According to r2SCAN+rVV10, free-standing ZrO₂(111) (cubic P4̄3m parent phase, thickness of 5 cation layers) (H₂O adsorbed on both faces, 4 per 45 Å² on each) (remark: not checked against measurements; the film left that phase as it relaxed, and what it became depends on the search) has an excess stress per surface in the direction of the 7.22 Å cell edge (positive values tensile) of -1.39 N/m, a half the slab's total excess 2D stress perpendicular to the 7.22 Å lattice vector (tensile positive) of -0.28 N/m and an unsigned excess shear stress τ per film face along the cell's 7.22 Å side of 0.02 N/m.

At the PBE0-D3(BJ)//ωB97X-D3(BJ) level, the gas-phase dissociation ZrF4(PH3) → ZrF3(PH3) + F (remark: not checked against measurements) shows a bond dissociation energy (BDE) at 0 K of 6.52 eV.

According to r2SCAN+rVV10, (2,4-dimethylpentadienyl)(ethylcyclopentadienyl)ruthenium adsorbed on a full inhibitor layer of pyridine (bound by pyridine → pyridine*; 2.5 per nm²) on clean Ru(0001) (1.57 nm² of surface per supercell) (remark: not checked against measurements) has an E_ads of the molecule (negative = bound) of -0.88 eV.

According to r2SCAN meta-GGA, In interstitial in carbon-doped oxide (SiCOH) with CH3:Si = 2:3 (q = +1, ensemble mean over amorphous models, lowest-energy site in each) (remark: this method missed its lab check; the glass is a bond-switching model) has a nearest-neighbor distance of In of 2.67 Å.

At the ωB97X-D3(BJ) level, the gas-phase reaction Ru(C2H5)Cp(CO)2 + Si(NH2)4 → Ru(NH2)Cp(CO)2 + Si(NH2)3(CH2CH3) (second reactant: a molecular model of an amino group; surface modeled: silicon nitride) shows a Ru–C interatomic distance for the bond that reacts in the first reactant of 2.13 Å, a Ru-C Mayer BO (reacting bond, reactant 1) of 0.91, a Hirshfeld charge q_Ru in reactant 1 of 0.33 e, a d(Si–N) of the reacting bond in the second reactant of 1.72 Å, a Mayer bond order (MBO) of the reactive Si–N bond in the second reactant of 1.18 and a Si Hirshfeld charge (reactant 2) of 0.46 e.

At the DFT (PBEsol) level, the band of the umbrella of CH3 bonded to N (3 modes per cell) at the reacting site after the step O-H* + Hf(NEtMe)4 → O-Hf(NEtMe)3* + HNEtMe on Si(100)-2×1 saturated with one OH and one H per dimer (OH groups aligned on one side of the row) (computational cell 1.2 nm² in area) (remark: not checked against measurements; the product may have lower forms) shows an infrared intensity per cell for polarization perpendicular to the surface of 0.7 km/mol.

According to rev-vdW-DF2, the band of the antisymmetric N-C stretch of CH3 bonded to N (mixed with the rock of CH3 bonded to N; bend of OH bonded to Si; the lower in wavenumber of 2 such; one mode per cell) at the reacting site after the step O-H* + HfCp(NMe2)3 → O-Hf(C5H5)(NMe2)2* + HNMe2 on SiO₂(101) (α-cristobalite, 4.9 single silanols/nm²) (computational cell 1.6 nm² in area) (remark: not checked against measurements; the product may have lower forms) has an infrared intensity per cell for polarization perpendicular to the surface of 0.9 km/mol.

According to r2SCAN ΔSCF on r2SCAN+rVV10 geometries, a surface Ga atom (bonded to 4 O, and to O of the adsorbate; 1.9 Å below the adsorbate-free surface's top heavy atom) beside intact adsorbed Si(OEt)4 on bare a-InGaZnO₄ (surface concentration Γ = 0.86 nm⁻²) (remark: its lab check passed, but had no case like this; one small patch, and a learned potential made the glass; at best metastable, as a reacted form is lower) has a Ga 2p3/2 BE shift from the substrate signal of 0.27 eV, a Ga 2p3/2 CLS in the initial-state approximation, relative to the substrate peak of 0.03 eV and a final-state term of ΔEB(Ga 2p3/2) relative to the substrate peak of 0.24 eV.